Simulation summary

Q: What does rev-vdW-DF2 give for Co(CH3N(CH2)CH2CH2N(CH3)CH3)(ads) on CoAl(110) (Al/Co-terminated)?
A: The longest intra-adsorbate Co-N bond length is 2.21 angstrom, the longest intra-adsorbate C-N bond length is 1.54 angstrom and the intra-adsorbate C–C bond length is 1.52 angstrom.